DFT results

Task: estimate the LDA (VWN) result for FeCo₂PtNi₄ [P4̄m2].
Answer: near-Fermi-level density of states (DOS, window half-width ≈ 0.2 eV) 1.111 states/eV per atom, spin polarisation in the vicinity of the Fermi level -57.32 % and largest single-site spin moment (m_max) 2.635 μB

Q: What does GGA-PBEsol give for NaMoO₂ [R3̄m] (+1.2% biaxial strain parallel to (0001))?
A: The near-Fermi-level density of states (DOS, window half-width ≈ 0.2 eV) is 0.282 states/eV per atom, the mean Fermi speed is 6.158 10⁵ m/s, the strain energy per atom is 3.148 meV/atom and the average in-plane normal stress (+ tensile, − compressive) is 4.316 GPa.

Q: What does DFT-LDA give for bismuth oxytelluride (Bi₂O₂Te) [I4/mmm]?
A: The near-Fermi-level density of states (DOS, window half-width ≈ 0.2 eV) is 0.046 states/eV per atom.

Q: What does GGA-PBE give for AgAuAl [R3m]?
A: The near-Fermi-level density of states (DOS, window half-width ≈ 0.2 eV) is 0.293 states/eV per atom and the mean Fermi speed is 9.740 10⁵ m/s.

Q: What does TPSS give for VMoZn₆ [P4/mmm] (+2.4% biaxial strain parallel to (100))?
A: The near-Fermi-level density of states (DOS, window half-width ≈ 0.2 eV) is 0.326 states/eV per atom.

Task: estimate the DFT-LDA result for Cu2SnP2Cl2 [Fmm2].
Answer: near-Fermi-level density of states (DOS, window half-width ≈ 0.2 eV) 0.330 states/eV per atom

Task: estimate the GGA-PBE result for BiSbO₂Se₂ [Cmmm].
Answer: near-Fermi-level density of states (DOS, window half-width ≈ 0.2 eV) 0.482 states/eV per atom

Task: estimate the LAK result for TaNb₃C₂N₂ [Pmm2].
Answer: near-Fermi-level density of states (DOS, window half-width ≈ 0.2 eV) 0.538 states/eV per atom

Q: What does PW91 give for AgNiCuAl [P4mm]?
A: The near-Fermi-level density of states (DOS, window half-width ≈ 0.2 eV) is 0.384 states/eV per atom.

Q: What does LAK give for Hf₄ZrCN₄ [Imm2]?
A: The near-Fermi-level density of states (DOS, window half-width ≈ 0.2 eV) is 0.276 states/eV per atom.

Q: What does GGA-PBEsol give for VWN2 [Pmm2]?
A: The near-Fermi-level density of states (DOS, window half-width ≈ 0.2 eV) is 0.471 states/eV per atom.

Task: estimate the GGA-PBEsol result for AuCd [P6₃/mmc].
Answer: near-Fermi-level density of states (DOS, window half-width ≈ 0.2 eV) 0.266 states/eV per atom and mean Fermi speed 11.26 10⁵ m/s